DFT results

When MgRhCu in Imma is calculated with r²SCAN, the mean Bader basin volume (Mg) is 6.0 Å³, the mean Bader basin volume (Rh) is 23.6 Å³ and the mean Bader basin volume (Cu) is 14.9 Å³.